DFT results

r2SCAN+rVV10 on rev-vdW-DF2 geometries run on bare Co(0001) substrate, ordered monolayer of the thiol C8H18S (R-SH → RS* + ½ H2, R = octyl), areal density 5.44 nm⁻², 2-molecule supercell (remark: not checked against measurements; uncertain by about 0.2 μB) finished: m_spin(coated FM slab) − m_spin(uncoated FM slab) = 0.0 μB per molecule